Q: What does r2SCAN meta-GGA give for BaCu₂Sb₂ [I4/mmm, no. 139]?
A: The magnetic moment is 0.00 μ_B/atom.

Q: What does r2SCAN meta-GGA give for BC₂V₃ [P-3m1, no. 164]?
A: The magnetic moment is 0.00 μ_B/atom.

Q: What does r2SCAN meta-GGA give for BaNaP₂Si [Fmmm, no. 69]?
A: The magnetic moment is 0.00 μ_B/atom.

Q: What does r2SCAN meta-GGA give for ordered LaMg₁.₅Cd₀.₅ [P6₃/mmc, no. 194]?
A: The magnetic moment is 0.11 μ_B/atom.

Task: estimate the r²SCAN+rVV10 result for Ag₂Cd₅In₄Se₁₂ [I222, no. 23].
Answer: magnetic moment 0.00 μ_B/atom

Task: estimate the r2SCAN meta-GGA result for NaO₆ReSr₂ [I4/m, no. 87].
Answer: magnetic moment 0.00 μ_B/atom

Q: What does r2SCAN meta-GGA give for HgInMg₂ [P4/mmm, no. 123]?
A: The magnetic moment is 0.00 μ_B/atom.

Task: estimate the r2SCAN meta-GGA result for Ra4IrPt [R-3m].
Answer: magnetic moment 0.00 μ_B/atom

Task: estimate the r2SCAN meta-GGA result for La₁₇O₄₈Sc₁₅ [P-1, no. 2].
Answer: magnetic moment 0.00 μ_B/atom

Q: What does r2SCAN meta-GGA give for cubic rubidium hexafluorogermanate [Fm-3m, no. 225]?
A: The magnetic moment is 0.00 μ_B/atom.

Task: estimate the r2SCAN meta-GGA result for ClHMgS [Pmn2₁, no. 31].
Answer: magnetic moment 0.00 μ_B/atom

Q: What does r²SCAN+rVV10 give for GaInTe₄Zn [I-4, no. 82]?
A: The magnetic moment is 0.00 μ_B/atom.

Task: estimate the r2SCAN meta-GGA result for KClO3 phase II [R3m].
Answer: magnetic moment 0.00 μ_B/atom

Task: estimate the r2SCAN meta-GGA result for Ge₂O₇SrZn₂ [Pmn2₁, no. 31].
Answer: magnetic moment 0.00 μ_B/atom

Q: What does r2SCAN meta-GGA give for PPt₃Sb [P4mm, no. 99]?
A: The magnetic moment is 0.00 μ_B/atom.

Task: estimate the r2SCAN meta-GGA result for Ir₃MgSi₇ [R-3c, no. 167].
Answer: magnetic moment 0.00 μ_B/atom